Simulation summary

[GGA-PBE] NaNbS2 in P63/mmc, -1.2% biaxial strain in the (10-10) plane: strain-induced change in total energy = 3.060 meV/atom, mean biaxial stress (tension positive) = -2.061 GPa